DFT results

Within HSE06, ZnIn2GeO6 (R3) is found to have a calculated lowest direct bandgap of 3.362 eV.

Within HSE06+D3(BJ), C6H9InF3NO (P21/c) is found to have a calculated lowest direct bandgap of 4.985 eV.